Calculated properties

At the DFT (r2SCAN) level, a (110)-oriented surface of GaTi8N4 (space group I4/m, tetragonal) shows a work function of 3.68 eV. According to hybrid DFT (HSE06), LaGaTe2 (space group P21/m, monoclinic) has a calculated least direct gap of 1.60 eV and a calculated band gap with spin-orbit coupling of 1.47 eV.